According to HSE06, the N_{O}-Li_{Mg} associate in magnesia (charge +1, spin 1/2, about C1 symmetry, nucleus: Mg with 5 O at 2.04 to 2.12 Å and 1 N at 2.32 Å, 2.32 Å from the atom with the most spin, mean of 2 alike) (remark: this charge is never the stable one; the isotropic part lacks core polarization) has a ²⁵Mg isotropic hyperfine coupling constant of -2.31 MHz and an axial component b of the ²⁵Mg hyperfine tensor (A_∥ = A_iso + 2b) of -1.11 MHz.
According to HSE06, Mg on Si's site next to Mg on Si's site in α-quartz SiO2 (P3221) (charge -1, spin 1/2, about C1 symmetry, nucleus: Mg with 4 O at 1.84 to 2.20 Å, part of the defect, 4.64 Å from the atom with the most spin) (remark: the isotropic part lacks core polarization) has a ²⁵Mg isotropic hyperfine coupling constant of 0.00 MHz and an axial component b of the ²⁵Mg hyperfine tensor (A_∥ = A_iso + 2b) of -0.04 MHz.
At the DD-PBE0 on HSE06 geometries level, the W_{Hf}-Mg_{Hf} associate in hafnium zirconate (Pc) (polar orthorhombic phase, Hf and Zr in alternate (001) planes, charge -2, spin 1, about C1 symmetry, nucleus: Mg with 6 O at 2.07 to 2.30 Å, part of the defect, 3.57 Å from the atom with the most spin) (remark: the isotropic part lacks core polarization) shows a ²⁵Mg isotropic hyperfine coupling constant of -0.85 MHz and an axial component b of the ²⁵Mg hyperfine tensor (A_∥ = A_iso + 2b) of -0.13 MHz.
At the r2SCAN on HSE06 geometries level, the Mg_{Ga}-F_{N} associate in gallium(III) nitride (charge 0, spin 1/2, about C1 symmetry, nucleus: Mg with 1 F at 1.99 Å and 3 N at 2.01 to 2.02 Å, part of the defect, 3.32 Å from the atom with the most spin) (remark: this charge is never the stable one; the isotropic part lacks core polarization) shows a ²⁵Mg isotropic hyperfine coupling constant of -1.17 MHz and an axial component b of the ²⁵Mg hyperfine tensor (A_∥ = A_iso + 2b) of -0.49 MHz.
According to PBEsol on HSE06 geometries, the Mg_{Al}-Ga_{Al} associate in theta-aluminium oxide (charge +1, spin 1, on the Al site with 4 O at a mean 1.77 Å and the Al site with 6 O at a mean 1.93 Å, about C1 symmetry, nucleus: Mg with 6 O at 1.94 to 2.12 Å, part of the defect, 2.12 Å from the atom with the most spin) (remark: the isotropic part lacks core polarization) has a ²⁵Mg isotropic hyperfine coupling constant of 1.34 MHz and an axial component b of the ²⁵Mg hyperfine tensor (A_∥ = A_iso + 2b) of 0.05 MHz.
At the r2SCAN on HSE06 geometries level, the Mg_{Hf}-C_{O} associate in ferroelectric orthorhombic hafnium dioxide (charge +1, spin 1/2, on the O site with 3 Hf at a mean 2.10 Å, about C1 symmetry, nucleus: Mg with 6 O at 1.96 to 2.34 Å and 1 C at 2.22 Å, part of the defect, 2.22 Å from the atom with the most spin) (remark: the electron may be partly the host's own; the isotropic part lacks core polarization) shows a ²⁵Mg isotropic hyperfine coupling constant of 0.51 MHz and an axial component b of the ²⁵Mg hyperfine tensor (A_∥ = A_iso + 2b) of -0.76 MHz.
According to PBEsol on HSE06 geometries, the Si_{C}-Mg_{Si} associate in 4H-carborundum (P6_3mc) (4H polytype, charge -1, spin 1/2, on the quasi-cubic site of C and the quasi-cubic site of Si, about C3v symmetry, nucleus: Mg with 4 C at 2.03 to 2.41 Å and 4 Si at 2.40 to 2.64 Å, part of the defect, 2.4 Å from the atom with the most spin) (remark: the isotropic part lacks core polarization) has a ²⁵Mg isotropic hyperfine coupling constant of -0.08 MHz and an axial component b of the ²⁵Mg hyperfine tensor (A_∥ = A_iso + 2b) of -2.17 MHz.
According to r2SCAN on HSE06 geometries, the H_{i}-Mg_{B} associate in h-boron nitride (at the measured lattice, charge +1, spin 1/2, about C1 symmetry, nucleus: Mg with 4 N at 1.96 to 2.12 Å and 1 H at 2.12 Å, part of the defect, 2.0 Å from the atom with the most spin) (remark: the isotropic part lacks core polarization) has a ²⁵Mg isotropic hyperfine coupling constant of 6.68 MHz and an axial component b of the ²⁵Mg hyperfine tensor (A_∥ = A_iso + 2b) of -0.52 MHz.
According to PBEsol on HSE06 geometries, the Mg_{Al}-Li_{Al} associate in aluminium nitride (charge -1, spin 1, about Cs symmetry, nucleus: Mg with 4 N at 2.01 to 2.05 Å, part of the defect, 2.02 Å from the atom with the most spin) (remark: the isotropic part lacks core polarization) has a ²⁵Mg isotropic hyperfine coupling constant of 1.56 MHz and an axial component b of the ²⁵Mg hyperfine tensor (A_∥ = A_iso + 2b) of -0.30 MHz.
At the HSE06 level, the Mg_{Ga}-C_{O} associate in beta-gallia (charge 0, spin 1/2, on the O site with 3 Ga at a mean 1.91 Å and the Ga site with 6 O at a mean 2.00 Å, about C1 symmetry, nucleus: Mg with 5 O at 1.98 to 2.10 Å, part of the defect, 2.74 Å from the atom with the most spin) (remark: the isotropic part lacks core polarization) shows a ²⁵Mg isotropic hyperfine coupling constant of -3.51 MHz and an axial component b of the ²⁵Mg hyperfine tensor (A_∥ = A_iso + 2b) of -0.69 MHz.